Calculated properties

* a-InGaZnO4 model prepared by cooling at 270 K/ps, In atom (with a share of the trapped electrons; neighbours O at 2.13, 2.21, 2.25, 2.55 and 2.56 Å; nearest metal Ga at 2.62 Å; 2.05 Å from the defect) at an O vacancy holding one H (charge -1; as H on metal; the missing O was bonded to 1 In, 1 Ga and 2 Zn; nearest metals Zn at 1.8 Å, In at 2.0 Å, Ga at 2.2 Å, Zn at 2.3 Å and In at 3.4 Å): LAK on r²SCAN geometries (remark: such values missed their lab check, which had only other elements; a learned potential made the glass; it may ionize in a larger cell; metals trap two of the electrons, and in HSE06 such forms are almost never as stable as charge +1; includes a lasting rearrangement of the glass) ¹¹⁵In quadrupolar coupling constant C_Q -428 MHz, electric-field-gradient (EFG) asymmetry η 0.17